{"compound": "the reaction CH3OH* → CH2OH* + H* on Ru(0001) precovered with 1.3 cod per nm²", "system": "1.59 nm² cell, cod: 1,5-cyclooctadiene", "method": "harmonic transition-state theory on r²SCAN+rVV10//rev-vdW-DF2", "remark": "the same calculation in rev-vdW-DF2 missed its lab check on clean surfaces' barriers", "log10 of the forward rate constant in s⁻¹ (200 °C)": 5.3, "log10 of the forward rate constant in s⁻¹ (300 °C)": 6.4, "log10 of the forward rate constant in s⁻¹ (400 °C)": 7.3, "log10 of the backward rate constant in s⁻¹ (300 °C, per site at unit coverages)": 3.3}
{"compound": "SiH2Cl adsorbed on Si-terminated tetragonal MoSi2(112) precovered with 3.6 (Cp) per nm²", "system": "supercell area of 1.65 nm²", "method": "r²SCAN+rVV10//rev-vdW-DF2", "remark": "the same calculation in rev-vdW-DF2 missed its lab check on clean surfaces; the search may have missed a lower arrangement of the layer", "formation energy (against SiH4(g), HCl(g) and H2(g)) [eV]": -0.88}
{"compound": "the gas-phase protolysis MgCp2 + N2H4 → Mg(NH2NH)Cp + CpH", "method": "r²SCAN-D4//ωB97X-D3(BJ)", "remark": "the same calculation in ωB97M-V missed its lab check on activation energies; the saddle lies below the separated products", "activation enthalpy at 298 K (from separated reactants, singlet path) [kJ/mol]": 49.5}
{"compound": "Ni2AuSn4", "space_group": "R-3m", "method": "r²SCAN with spin–orbit coupling + Boltzmann transport", "remark": "the same calculation in r2SCAN missed its lab check", "phonon-limited resistivity at 673 K (along a) [μΩ cm]": 19.3, "phonon-limited resistivity at 673 K (along c) [μΩ cm]": 47.6, "phonon-limited resistivity at 673 K (averaged over directions) [μΩ cm]": 24.1}
{"compound": "wurtzite-phase Zn0.67Mg0.33O (0001) layer between two grounded Hf (0001) contacts", "system": "8 cation planes thick, ordered alloy with zigzag chains of the rarer cation, hcp Hf strained to fit the film, single domain, at the interface that the polarization points away from", "method": "r²SCAN+rVV10", "remark": "not checked against measurements; an interface reacted", "distance from the film's outermost cations to the electrode's first plane [Å]": 2.27, "buckling of the electrode's first plane [Å]": 0.01, "Bader charge of the nearer half of the electrode [e/nm²]": 16.90, "mean Bader charge of the film's outermost O [e]": -1.48, "greatest height of the film's O beyond its outermost cations [Å]": 3.62}
{"compound": "diamond (C)", "system": "substitutional W (WC), charge 0, spin 1, about Td symmetry, nucleus: C with 4 C at 1.52 to 1.55 Å, 3.94 Å from the atom with the most spin, mean of 12 alike", "method": "HSE06", "isotropic ¹³C hyperfine coupling a [MHz]": 1.52, "axial ¹³C hyperfine coupling b (A∥ = a + 2b) [MHz]": 0.44, "net spin on the atom (in its Voronoi cell) [electrons]": 0.004, "net p spin on the atom (in its PAW sphere) [electrons]": 0.002}
{"compound": "organosilicate glass (SiCOH) with CH3/Si = 1/3 (Si30C10O55H30 model)", "system": "reaction Si-CH3 + H2S → Si-SH + CH4 of one molecule with one Si-CH3 bond, 1.84 Å bond selected for a low-energy activated complex, first shell of 3 O and 1 C for the attacked Si, 3 H and 1 Si for the leaving C, Si–C–neighbor angles 109°, 111°, 112°", "method": "transition-state theory on r²SCAN+rVV10", "remark": "not checked against measurements; the glass is a bond-switching model; no tunnelling or back reaction", "log10 of the prefactor in s⁻¹ (including the zero-point term, 25 °C)": 11.9, "log10 of the rate constant in s⁻¹ (once the molecule is beside the bond, 400 °C)": -6.8, "log10 of the rate per bond in s⁻¹ (in equilibrium with the gas at 1 bar, 400 °C)": -9.8, "log10 of the prefactor in s⁻¹ (including the zero-point term, 400 °C)": 11.3, "log10 of the rate constant in s⁻¹ (once the molecule is beside the bond, 900 °C)": 0.7, "log10 of the rate per bond in s⁻¹ (in equilibrium with the gas at 1 bar, 900 °C)": -3.2}
{"compound": "Si-O bond breaking by HF2⁻(aq) in SiO2 modeled as a SiF3-OSi(OH)3 cluster", "system": "explicit solvation by 6 further H2O, 1 mol dm⁻³ etchant, by an associative mechanism", "method": "r²SCAN-D4/SMD//B3LYP-D4", "remark": "this method missed its lab check; the change with temperature is unreliable", "log10 of the Eyring rate per bond in s⁻¹ (80 °C, 1 mol/L of etchant)": 8.6}
{"compound": "F-terminated Ge(110) (one F per surface Ge atom)", "system": "etch step (*Ge)GeF3 + *Ge-F → *Ge + *Ge + GeF4(g) (GeF4 leaving, with a neighbour's F; once the site has reacted with 2 F2), cell area 1.36 nm²", "method": "RPBE//r²SCAN+rVV10", "remark": "r2SCAN+rVV10 missed its lab check on barriers", "activation barrier [eV]": 0.58}
{"compound": "the aqueous cleavage of the Hf-O bond of Hf(OH)3-OAl(OH)2(H2O) (a cluster model of doped or mixed HfO2) by HF with H3O⁺", "system": "3 further explicit waters, etchant at 1 mol/L, its parts already together, a path on which the metal first binds the new group", "method": "LC-ωPBE-D3(BJ)/SMD//B3LYP-D4", "remark": "this method missed its lab check; the metal has fewer neighbors than in many solids, so may react far more easily than its film; the metal may hold too few waters; ωB97M-V's barriers on metals are below measured ones; forms with a further bridge, which can be much lower, were left out", "Gibbs energy barrier at 25 °C (largest rise from the reactants or any minimum reached first) [kJ/mol]": 51.1, "log10 of the Eyring rate per bond in s⁻¹ (25 °C, 1 mol/L of preassociated etchant)": 3.8}
{"compound": "monoclinic HfO2", "space_group": "P2_1/c, #14", "system": "W–Sn defect pair (WHf–SnHf), charge +1, spin 1/2, about C1 symmetry, nucleus: O with 1 W at 1.93 Å and 2 Hf at 2.17 Å, 1.93 Å from the atom with the most spin", "method": "HSE06", "remark": "the sign means little, as η is near 1", "quadrupole coupling eQVzz/h of ¹⁷O [MHz]": 2.52, "field-gradient asymmetry η": 0.98}
{"compound": "wurtzite AlN", "space_group": "P63mc", "system": "Ca on Al's site next to interstitial H, charge +1, spin 1/2, about C1 symmetry, nucleus: Ca with 5 N at 2.17 to 2.86 Å, part of the defect, 2.24 Å from the atom with the most spin", "method": "PBEsol on HSE06 geometries", "quadrupole coupling eQVzz/h of ⁴³Ca [MHz]": -2.84, "net spin on the atom (in its Voronoi cell) [electrons]": 0.047}
{"compound": "Al/Ru-terminated RuAl(110) with O in a subsurface interstitial position", "system": "weakest-bound of 8 O_ads per cell (10.5 nm⁻²) taken to its lowest-energy O_sub site ≤ 2.15 Å deep, the rest remaining O_ads", "method": "BEEF-vdW on rescaled rev-vdW-DF2 geometries", "remark": "the same calculation in rev-vdW-DF2 missed its lab check on pure metals", "energy relative to O on the surface [eV]": 0.84}
{"compound": "regular Si-O bond near the interface of nitrided SiO2 on the Si(001) surface", "system": "0.9 Å into the amorphous SiO2 from interface 1, total charge 0, reaction: among the atoms of Si-O + HF, a step that breaks F-H and forms Si-F and O-H", "method": "r²SCAN+rVV10", "remark": "one path at one site in one model; not checked against measurements", "energy of the initial state relative to the neutral site alone and HF in the gas [eV]": -0.42, "energy of the final state relative to the neutral site alone and HF in the gas [eV]": 0.58}
{"compound": "amorphous Ga-Zn oxide (Ga:Zn = 5:1)", "system": "Ga atom (bonded to 4 O; 3.67 Å from the defect) at an O vacancy (charge 0; the missing O was bonded to 3 Ga; nearest metals Ga at 1.5 Å, Ga at 1.7 Å, Ga at 2.4 Å, Ga at 3.1 Å and Ga at 3.4 Å)", "method": "LAK on r²SCAN geometries", "remark": "such values missed their lab check; a learned potential made the glass", "quadrupole coupling C_Q of ⁷¹Ga [MHz]": 7.6}
{"compound": "ferroelectric Pca2_1 Hf0.5Zr0.5O2(001) film sandwiched between N-terminated TiN(111) electrodes under short-circuit conditions", "system": "single-domain ordered alloy with 8 cation layers, abrupt contacts to rock-salt TiN strained to the film's lattice, zero of polarization at cubic fluorite, polarized toward the top contact, where 1/2 O is added per outermost cation", "method": "r²SCAN+rVV10", "remark": "the same calculation in HSE06 missed its lab check; an electrode reconstructed", "electron barrier (interface that the polarization points away from) [eV]": 2.27, "electron barrier (interface that the polarization points toward) [eV]": 2.68, "hole barrier (interface that the polarization points away from) [eV]": 2.34, "hole barrier (interface that the polarization points toward) [eV]": 1.93}
{"compound": "substitutional Cl on the O site in amorphous In-Zn-O (In:Zn = 2:1)", "method": "HISS", "remark": "a learned potential made the glass; not checked against measurements; the sites that gave a value needn't be typical; some of the neutral vacancies are shallow in r2SCAN, and may ionise in a larger cell", "standard deviation over sites of the Fermi level, counted upwards from the conduction band minimum, at which the ion takes two electrons and parts into a neutral O vacancy and a distant ion (charge +1) [eV]": 0.20}
{"compound": "HCOOH adsorption complex on clean Al(111)", "system": "adsorbed as the whole molecule, 0.91 per square nanometre", "method": "r²SCAN+rVV10", "deformation energy of the surface [eV]": 0.23, "deformation energy of the adsorbate [eV]": 3.48, "interaction energy of the deformed adsorbate and surface [eV]": -4.71, "nonlocal dispersion term of the adsorption energy [eV]": -0.20, "zero-point energy change on adsorption [eV]": 0.01, "highest harmonic wavenumber of the adsorbate [cm-1]": 3652}
{"compound": "Si(100)-(2×1), with one H on each dimer atom", "system": "etch step (*Si)2(*SiH)SiH + CF3(g) → (*Si)2(*SiH)Si• + CHF3(g) (CF3• taking H), 1.18 nm² cell", "method": "HSE06-D3(BJ)//r²SCAN+rVV10", "remark": "this method missed its lab check on barriers; semilocal DFT tends to lower or remove radicals' barriers", "activation barrier (from the adsorbed state) [eV]": 0.06, "transition-state energy (relative to the separated reactants) [eV]": -0.08, "reverse barrier (from the adsorbed products) [eV]": 1.34, "overall barrier (largest rise from any state to a later one, desorption included) [eV]": 0.17}
{"compound": "a free-standing (001) film of 8 cation layers cut from polar orthorhombic (Pca21) ZrO2", "system": "polar axis c, 1×2 cell, with 1 × (O²⁻ added on the positive face and O²⁻ taken off on the negative face) per 53 Å² cell", "method": "r²SCAN+rVV10", "remark": "not checked against measurements", "vacuum level at the polarization's positive face minus that at its negative face [eV]": -0.43}
{"compound": "beta-Ga2O3", "space_group": "C2/m, #12", "system": "Fe–Ca defect pair (FeGa–CaGa), most stable geometry for each charge state", "method": "HSE06", "remark": "the supercell may bias an open shell's anisotropy; not checked against measurements", "transition level above the valence band top at a hydrostatic volume change of -1.5% (0/-1) [eV]": 1.344, "transition level above the valence band top at a hydrostatic volume change of +1.5% (0/-1) [eV]": 1.228, "transition level above the valence band top at -2% biaxial strain in the (001) plane (0/-1) [eV]": 1.353, "transition level above the valence band top at +2% biaxial strain in the (001) plane (0/-1) [eV]": 1.139, "transition level above the valence band top at -1% strain under uniaxial stress along [100] (0/-1) [eV]": 1.264, "transition level above the valence band top at +1% strain under uniaxial stress along [100] (0/-1) [eV]": 1.305}
{"compound": "amorphous In-Ga-Zn-O (In:Ga:Zn = 1:2:1)", "system": "In atom (neighbours O at 2.09, 2.11, 2.15, 2.17 and 2.34 Å; nearest metal Ga at 3.04 Å; 4.83 Å from the defect) at an O vacancy with two H 2.4 and 2.7 Å away (charge +1; as H2; the missing O was bonded to 1 In, 1 Ga and 1 Zn; the metals nearest to the vacant site are Ga at 2.0 Å, Zn at 2.0 Å, In at 2.9 Å, Ga at 3.1 Å and Ga at 3.2 Å)", "method": "r2SCAN", "remark": "a learned potential made the glass; this form is never the stable one in HSE06", "net s spin on the atom (in its PAW sphere) [electrons]": 0.004, "net p spin on the atom (in its PAW sphere) [electrons]": 0.000, "net d spin on the atom (in its PAW sphere) [electrons]": 0.000}
{"compound": "W(110) with half a monolayer of O adsorbed at three-fold hollows in a (2×1) pattern", "system": "surface W atom (bonded to H, O and 10 W; 1.1 Å below the adsorbate-free surface's top heavy atom) beside the adsorbed product of the step N2H4 → NHNH2* + H* (N2H4 dissociates at a bond to H), adsorbate coverage of 0.88 per nm²", "method": "PBEsol ΔSCF on r²SCAN+rVV10 geometries", "remark": "its lab check passed, but had no case like this; the product may have lower forms", "core-level W 4f7/2 binding energy (from the Fermi level, calibrated to one measured line) [eV]": 31.55, "core-level W 4f7/2 binding-energy shift (relative to the substrate's own line) [eV]": 0.16}
{"compound": "protonolysis reaction MoCl2F4(g) + HCl(g) → MoCl3F3(g) + HF(g)", "method": "ωB97X-D3(BJ)", "reaction entropy at 298 K and 1 bar [J/(mol K)]": -2.2, "zero-point contribution to the reaction enthalpy [kJ/mol]": 3.6}